First-principles data

r2SCAN run on monoclinic calcium metaphosphate (CaP2O6) (#15) finished: theoretical band gap = 6.42 eV